DFT (r2SCAN) predicts that a Ga atom (bonded to 4 O; 3.80 Å from the defect) at an O vacancy (charge 0; the missing O was bonded to 2 In and 1 Zn; nearest metals Zn at 1.7 Å, In at 1.8 Å, In at 2.2 Å, Zn at 2.7 Å and Zn at 3.1 Å) in amorphous form of InGaZnO4 (remark: not checked against measurements; a learned potential made the glass; with the core hole its sign may differ) has a Ga 1s XPS binding energy shift (initial-state approximation) referenced to the mean of all Ga sites in the defect-free film of 0.14 eV and an initial-state ΔBE(Ga 1s) vs. the same atom without the defect of -0.01 eV.